DFT results

Task: estimate the r²SCAN+rVV10 result for a shorted capacitor of tetragonal (P4mm) KNbO3 (001) between Pt(001) electrodes (16 cation planes thick, ending in NbO2 below and KO above, fcc Pt strained to fit the film, abrupt single-domain model, polarized toward the top interface, reached by spontaneous reversal from the opposite polarity, planes counted from the interface that the polarization points away from) (remark: not checked against measurements).
Answer: mean cation Bader charge in cation plane 13 2.84 e, mean cation Bader charge in cation plane 14 0.83 e, mean cation Bader charge in cation plane 15 2.80 e and mean cation Bader charge in cation plane 16 0.80 e